Ca6Pd5 [C2/m], Cu substituting for Pd (site 1 of 3), 1 in 15 / MACE-MPA-0 (machine-learned potential) / substitution energy: 1.32 eV